Calculated properties

Within r²SCAN, CaYAlO4 (I4mm) is found to have a Vzz(Al) of 2.09 ×10²¹ V/m², an EFG asymmetry (Al) of 0.00, a magnitude of CQ(Al) of 7.41 MHz and an Al NQR frequency ν_NQR (highest line) of 2.22 MHz.
Within r²SCAN, Rb₂K₂O₅N₂ (#71) is found to have an average electron effective mass of 4.30 m_e.
Bi₄Ni₃ (#12) was studied in r²SCAN, where its Re(ε) at 633 nm equals -9.4 and its ε″(633 nm) equals 21.
IrRhSi (#216) was studied in r²SCAN, where its reflectance at a wavelength of 450 nm equals 53 %, its reflectance at a wavelength of 550 nm equals 63 %, its reflectance at a wavelength of 633 nm equals 67 % and its reflectance at a wavelength of 650 nm equals 68 %.